DFT results

* SrCaZnN2 [I4mm], hole carriers: HSE06 + spin-orbit coupling Seebeck coefficient S at T = 900 K and doping concentration 1e+18 cm⁻³ 736 uV/K, Seebeck coefficient S at T = 900 K and doping concentration 1e+19 cm⁻³ 537 uV/K, Seebeck coefficient S at T = 900 K and doping concentration 1e+20 cm⁻³ 340 uV/K, Seebeck coefficient S at T = 900 K and doping concentration 1e+21 cm⁻³ 149 uV/K
* BaSrHf2O6 [I-42m], hole carriers: r2SCAN + spin-orbit coupling max. power factor/τ (T = 300 K) 33 ×10¹⁰ W/(m K² s), max. power factor/τ (T = 600 K) 58 ×10¹⁰ W/(m K² s), max. power factor/τ (T = 900 K) 69 ×10¹⁰ W/(m K² s)